Computed values

We ran rVV10 on C6H4BCl3N2Te (space group C2/m) (on the lattice of C6H4BCl3N2Se) and found that its hole effective mass mh* harmonically averaged over directions is 1.087 m_e.
When BaCdH4F8 (space group F222) is calculated with DFT-PBEsol (remark: doubtful), the hole effective mass mh* harmonically averaged over directions is 4.813 m_e.
We ran MS-PBEl on ZrPt2Se6 (space group P-31m) (remark: doubtful) and found that its hole effective mass mh* harmonically averaged over directions is 0.604 m_e.
When AuIrS4 (space group P2/m) (+1.5% biaxial strain in the (001) plane) is calculated with DFT (r2SCAN) (remark: doubtful), the hole effective mass mh* harmonically averaged over directions is 0.704 m_e.
When Cd3Mg2Se3Te2 (space group R3m) is calculated with DFT (LDA) (remark: doubtful: the gap is so narrow that the bands may be inverted), the hole effective mass mh* harmonically averaged over directions is 0.207 m_e.
When Sc2SbPO6 (space group R3m) is calculated with hybrid DFT (HSE06) (remark: doubtful), the hole effective mass mh* harmonically averaged over directions is 5.192 m_e.
We ran r2SCAN+D3(BJ) on selenium (Se) (space group C2221) (-1% uniaxial strain along [010]) (remark: doubtful: it relaxed to a cell whose proportions differ from the given one's by over 8%) and found that its hole effective mass mh* harmonically averaged over directions is 1.140 m_e, its E(ε) − E(0) is 0.155 meV per atom and its σ (uniaxial, tension positive) is -0.066 GPa. Measurements on unstrained Se (trigonal, P3121) find a hole mass of 1.4 m_e (density-of-states).
We ran DFT (r2SCAN) on Cs6TeSO8F2 (space group F-43m) (-1.5% biaxial strain in the (111) plane) (remark: doubtful) and found that its hole effective mass mh* harmonically averaged over directions is 3.892 m_e.